TASK gives a stack of pseudomorphic Al0.25Ga0.75As on GaAs(001) (interface 2) (remark: the alloy is an ordered stand-in; the same calculation in HSE06 missed its lab check) a valence band offset (VBM of GaAs less that of Al0.25Ga0.75As) of 0.16 eV.
r2SCAN with HSE06 band edges predicts that B on Sc's site in cubic Sc2O3 (space group Ia-3) (on the 24d site with 6 O neighbours at a mean 2.12 Å) (remark: the carriers may be the host's own; a charge may not be stable; the host's gap may be too narrow; the carriers probably lie mostly on the host's atoms) has a trap level Et − Ev (3+/4+) of 0.53 eV and a trap depth Ec − Et (3+/4+) of 5.16 eV.
TASK on r2SCAN geometries gives InAs (space group F-43m) doped with 5.6×10²⁰ cm⁻³ Si occupying 3.12% of the As sublattice (periodic array of neutral dopants, at the undoped r2SCAN+rVV10 lattice, no spin-orbit coupling) (remark: not checked against measurements) an rms hole–impurity matrix element times supercell volume at momentum transfer 0.52 Å⁻¹, 0.24 eV from the band edge of 75 eV Å³.
r²SCAN predicts that the (H_i + H_i) complex in zinc blende SiGe (space group F-43m) (an ordered alloy, charge 0, atom: Ge with 4 Si at 2.39 to 2.40 Å, 4.8 Å from the defect) has a ground-state q_Bader(Ge) of -0.37 e and a Bader charge difference Δq of Ge (defective minus pristine crystal) of -0.02 e.
transition-state theory on optB88-vdW//r2SCAN+rVV10 gives (cyclopentadienyl)tris(dimethylamido)hafnium adsorbed on a full inhibitor layer of 3-hexyne (bound by hexyne + H* → C6H11*; 2.5 per nm²), less one molecule per cell, on amorphous HfO2 with 6.7 OH per nm² (1.19 nm² cell) (remark: not checked against measurements; one patch of a glass that a learned potential made; with estimated vibrations) an Arrhenius E_des for intact molecular desorption at 250 °C of 1.29 eV, a base-10 logarithm of the rate constant for desorption of the intact molecule in s⁻¹ at 150 °C of 3.7, a base-10 logarithm of the rate constant for desorption of the intact molecule in s⁻¹ at 250 °C of 6.7 and a base-10 logarithm of the rate constant for desorption of the intact molecule in s⁻¹ at 350 °C of 8.6.
PBE0-D3(BJ)/SMD//B3LYP-D4 gives the aqueous cleavage of the Si-Si bond of SiH2(OH)-Si(GeH3)3 (a cluster model of SiGe) by water (3 further explicit waters, in pure water, direct path with no adduct) (remark: this method missed its lab check) a Δ‡G at 25 °C (greatest increase from the reactants or any preceding local minimum) of 83.0 kJ/mol and a per-bond log10 TST rate (rate in s⁻¹) in water alone at T = 25 °C of -1.7.
r2SCAN with semicore states predicts that a Ga atom (bonded to 4 O at 1.78 to 1.90 Å) in a-InGaZnO (In:Ga:Zn = 2:1:2) (defect-free, quenched sample 2) (remark: such values missed their lab check; a learned potential made the glass) has a ⁷¹Ga quadrupole coupling C_Q (eQV_zz/h) of -25.9 MHz.
ωB97X-D3(BJ) gives gaseous NbO(OH)⁺ (doublet, cation of: hydroxooxoniobium) a Hirshfeld charge on Nb of 1.32 e, a Hirshfeld net atomic charge of the lone O substituent at the central Nb of -0.27 e, a Hirshfeld charge on the hydroxyl group of -0.04 e, an unpaired spin population on niobium from Hirshfeld analysis of 0.97, a Hirshfeld spin population on the terminal O atom bonded to the central Nb of 0.00 and a Hirshfeld spin population on the hydroxo ligand of 0.03.
r2SCAN+rVV10 in VASP predicts that a single Si adatom on Si(111), with one H on each top Si atom (remark: this method missed its lab check on barriers; it has partly or wholly broken a bond of the surface) has a lowest hopping diffusion barrier of 1.233 eV.
r2SCAN+rVV10 predicts that antipolar orthorhombic (Pbca) HfO2 with In on 6.25% of the cation sites and Nb on 6.25% of the cation sites (stress-free, one quasi-random Hf28In2Nb2O64 cell) has an ECN of O of 3.4 and a mean bond distance of O to its bonded neighbours of 2.128 Å.
ωB97X-D3(BJ) gives an intermediate in the gas-phase ligand metathesis TaI5 + Al(CH3)2Cl → TaClI4 + Al(CH3)2I (singlet, with both the old and the new bonds) an interatomic distance R(Ta-I) for the bond cleaved during the reaction of 2.86 Å, a Ta–I Mayer BO (bond cleaved in the reaction) of 0.72, an interatomic distance R(Al-Cl) for the bond cleaved during the reaction of 2.29 Å, an Al–Cl Mayer BO (bond cleaved in the reaction) of 0.61, a r_Ta–Cl (bond formed during the reaction) of 2.56 Å and a Mayer bond order of the Ta–Cl bond formed in the reaction of 0.58.
r²SCAN gives an ordered alloy with Si substituting for 1 of 8 Ga atoms in gallium arsenide GaAs (space group F-43m) (neutral Ga7SiAs8 cell of symmetry F-43m, in tension along [111], other stresses relaxed) a transverse strain along [1-10] at 15% tensile strain of -2.1 %, a transverse strain along [1-10] at 17.5% tensile strain of -2.2 %, a transverse strain along [1-10] at 18.8% tensile strain of -2.2 % and a transverse strain along [1-10] at 20% tensile strain of -2.2 %.
ωB97M-V/SMD//B3LYP-D4 with no outer waters gives Y(C2O4)(H2O)7⁺ (aq) (tricapped trigonal prismatic, singlet, ligand bound by 2 carboxyl O; ligand, in any protonation state: oxalate) a WBI_min(Y–O_carboxyl) of 0.35, a largest Wiberg bond index between Y and a carboxyl O of the ligand of 0.38, a lowest Y–OH2 Wiberg bond index of 0.25 and a maximum yttrium–water bond order (Wiberg) of 0.30.
PBEsol gives rutile-type TiO2 with 1 Hf substituted for Ti per 8 formula units ((110) film clamped to the lattice of MoO2, space group Cm, the ideal rutile cell's axes a ≤ b, single domain at 0 K and fixed strain) (remark: the same calculation in r2SCAN+rVV10 missed its lab check; for one orientation of the dopants; the cell is polar, so this may be a frozen ferroelectric's response; undoped rutile TiO2 comes out much too soft) a mean static relative permittivity of 68.2, an out-of-plane ε(0) of 90.4, a total (electronic + ionic) dielectric constant along a of 61.3, a static κ along the b axis of 61.3 and a c-axis static dielectric constant of 81.9.
r²SCAN gives interstitial H in amorphous Ga-Zn oxide (Ga:Zn = 5:1) (charge -1, as a hydroxyl whose O is bonded to Ga at 1.94 Å, Ga at 2.03 Å, Zn at 2.10 Å, with the next O 1.48 Å from H) (remark: a learned potential made the glass; this method's wavenumbers just missed their lab check) a harmonic O–H bond-stretching wavenumber of 2634 cm-1, a d(O–H) of 1.019 Å and a Bader net charge on hydrogen of 0.64 e.
LAK + Landauer transport predicts that the fcc Rh(111) / one sheet of graphene / fcc Rh(111) junction (listed from the bottom up, matched at 13:16:13 surface cells, strained by up to 0.8%, each crystal's close-packed rows turned from the last one's by 14° then 14°, the two leads aligned, taking the sheet's zigzag rows) (remark: the same calculation in r2SCAN missed its lab check on sharp joins of pure metals; an idealized interface; a layer is distorted or partly rebuilt) has a specific resistance of 1.66 fΩ m², a mean electron reflection probability of 78.8 % and a Landauer conductance per unit area of 0.4746 ×10¹⁵ S/m².
r2SCAN with HSE06 band edges gives H_i in cubic diamond (C) (remark: not checked against measurements) a highest thermodynamically stable charge state of 1 e and a lowest stable charge state of -1 e.
HSE06 on r2SCAN+rVV10 geometries predicts that Sc,Nb-codoped polar orthorhombic HfO2 (Pca2₁) with 12.5% Sc and 12.5% Nb on the cation sites (stress-free, one quasi-random Hf24Sc4Nb4O64 cell, uniform polarization reversal with oxygen crossing the cation planes, through Pbcm) (remark: not checked against measurements) has a polarisation switching barrier of 174.1 meV per formula unit.
HSE06 + transition-state theory with a kT/h prefactor predicts that V_O defect in the interface region of a-Al2O3 on a-In3GaZn2O8 (1.4 Å into the amorphous Al2O3 from interface 2, total charge +1, reaction: H in the O vacancy → the vacancy + H on a nearby anion) (remark: one path at one site in one model; not checked against measurements) has a log₁₀ of the forward reaction rate (s⁻¹) including zero-point energy at 125 °C of -11.6 and a log₁₀ of the forward reaction rate (s⁻¹) including zero-point energy at 400 °C of -1.4.
harmonic transition-state theory on optB88-vdW//rev-vdW-DF2 predicts that the reaction Al(CH3)2ClF* + RuF4* → Ru(CH3)F4* + Al(CH3)ClF* on the Al-terminated RuAl(100) surface (remark: the same calculation in rev-vdW-DF2 missed its lab check on barriers; the barrier may be too low, as DFT didn't follow the whole path) has a log10 of the forward rate constant in site⁻¹ s⁻¹ at 200 °C and unit coverages of 0.5, a log10 of the forward rate constant in site⁻¹ s⁻¹ at 300 °C and unit coverages of 2.3, a log10 of the forward rate constant in site⁻¹ s⁻¹ at 400 °C and unit coverages of 3.6 and a log₁₀(k_−1/s⁻¹), reverse step, per site with θ = 1 for each reacting adsorbate, T = 300 °C of 5.6.
B2GP-PLYP-D3(BJ)//ωB97X-D3(BJ) gives dissociative electron attachment to gas-phase CCl3I yielding CCl2I⁻ + Cl (remark: not checked against measurements) a thermodynamic threshold (T = 0 K) of 0.69 eV.
HSE06-D3//r2SCAN+rVV10 gives GaEt3 adsorbed on bare α-Al2O3(0001) (coverage 0.73 per nm², intact) (remark: not checked against measurements; at best metastable, as a reacted form is lower in r2SCAN+rVV10) an E_slab+ads − E_slab − E_ads,free of -2.37 eV.
r²SCAN gives brittle cleavage on a (10-10) plane containing an interstitial hydrogen layer in hexagonal aluminum nitride AlN (space group P6_3mc) (wurtzite structure, 1.62 H per nm² or 1 per 4 primitive cells of the plane, neutral cell, cut between atomic planes 1.79 Å apart, with Al and N outermost on both sides) a maximum local magnetic moment at large rigid separation of 0.19 μB.
B2GP-PLYP-D3(BJ)//ωB97X-D3(BJ) predicts that gaseous Mo(EtCp)(CO)(NO) (name: carbonyl(ethylcyclopentadienyl)(nitrosyl)molybdenum) (remark: not checked against measurements; the double hybrid and the other functionals disagree; spin-contaminated) has a vertical ionization potential of 7.97 eV and a first adiabatic ionization energy of 7.62 eV.
HSE06 on r2SCAN+rVV10 geometries gives polar orthorhombic (Pca21) Hf0.5Zr0.5O2 with Y on 6.25% of the cation sites and compensating vacancies on 1.56% of the O sites ((111) film at 0% biaxial strain, one quasi-random Hf15Zr15Y2O63 cell, uniform polarization reversal through the tetragonal structure) a computed band-gap energy (at the transition state) of 5.31 eV.
HSE06-D3(BJ)//r2SCAN+rVV10 gives the reaction O-H* + Ru(tmm)(CO)3 → O-Ru(CO)3(tmm·H)* (Ru(tmm)(CO)3 = tricarbonyl(trimethylenemethane)ruthenium) at a full inhibitor layer of bis(dimethylamino)dimethylsilane (bound by SiMe2(NMe2)2 + H* → SiC4H12N* + C2H7N; 2.0 per nm²) on β-Si3N4(0001) slab carrying 6.0 OH and 6.0 NH surface groups per nm² (1.50 nm² cell) (remark: not checked against measurements; a structure isn't fully relaxed; from a constrained structure, not a true saddle; the slab has a lower form) a TS energy relative to separated reactants of 3.82 eV, an activation energy from the adsorbed state of 4.28 eV and a ΔETS, inhibited minus uninhibited surface, each at its best site of 3.00 eV.
harmonic transition-state theory on RPBE//rev-vdW-DF2 gives the surface reaction cyclo[CH2CH2CH2CH2CH2CH2CHCH](ads) → cyclo[CH2CH2CH2CHCH2CH2CHCH](ads) + H(ads) on Rh(111) a log10 kf(200 °C) in s⁻¹ of -1.2, a log10 kf(300 °C) in s⁻¹ of 1.2, a log10 kf(400 °C) in s⁻¹ of 2.8, a log₁₀(k_−1/s⁻¹), reverse step, per site with θ = 1 for each reacting adsorbate, T = 300 °C of 9.3 and a log10 of the reaction probability per gas-surface collision at 300 °C of -14.6.
PBEsol (partly with r2SCAN force constants) + T-matrix and Boltzmann transport gives Fe_i in 4H-SiC (4H polytype, charge +2, no free-carrier scattering, 1e20 defects/cm³) (remark: the same calculation in r2SCAN missed its lab check on dopants that give free carriers; the defect's scattering is probably a little low) an average phonon-defect scattering rate at 2 THz due to force-constant changes only of 0.043 ns⁻¹, an average phonon-defect scattering rate at 3 THz due to force-constant changes only of 0.22 ns⁻¹, an average phonon-defect scattering rate at 4 THz due to force-constant changes only of 0.69 ns⁻¹, an average phonon-defect scattering rate at 6 THz due to force-constant changes only of 5.0 ns⁻¹, an average phonon-defect scattering rate at 8 THz due to force-constant changes only of 67 ns⁻¹ and an average phonon-defect scattering rate at 12 THz due to force-constant changes only of 94 ns⁻¹.
HSE06 on r2SCAN geometries predicts that an O atom (bonded to 2 In and 2 Ga; to 1 In and 2 Ga without the defect; 3.51 Å from the defect) at an O vacancy holding one H (charge +1; as H on metal; the missing O was bonded to 1 In and 2 Ga; nearest metals Ga at 1.8 Å, Ga at 2.2 Å, In at 2.3 Å, In at 3.2 Å and Ga at 3.2 Å) in In-Ga-O in the amorphous phase (In:Ga at. ratio 3:1) (remark: such values missed their lab check; a learned potential made the glass) has a ¹⁷O QCC (C_Q) of -2.82 MHz.
HSE06 (relaxed in HSE06) gives amorphous InGaZnO4 (quenching rate = 270 K/ps) containing one interstitial N2 molecule (at a site beside a void where it rests at charge 0 as an N2 molecule, with N bonded to no metal, and N bonded to no metal, Fermi level at the conduction band minimum, against N2 gas) (remark: a learned potential made the glass; not checked against measurements; without dispersion; one site in one model) an energy required to form the defect in charge state 0 of 1.12 eV.
CCSD(T)//ωB97X-D3(BJ) predicts that the electron-attachment-induced cleavage of vapor-phase CoBr3 into neutral CoBr2 and the atomic bromine anion (remark: not checked against measurements; some of this molecule's thresholds have a large triples correction) has a thermodynamic threshold (T = 0 K) of -1.91 eV.
r2SCAN+rVV10 gives the reaction O-H* + MoO2Cl2 → O-MoOCl2(OH)* on amorphous WO3, OH coverage 4.1 nm⁻² (native WOx model) (1.46 nm² cell) (remark: one patch of a glass that a learned potential made) a dTS(H–O) of the bond formed in the reaction of 1.14 Å, a dTS(Mo–O) of the bond formed in the reaction of 3.12 Å, an O–H separation at the saddle point for the bond that breaks of 1.27 Å and a lower limit on the imaginary-mode wavenumber at the TS of 498 cm-1.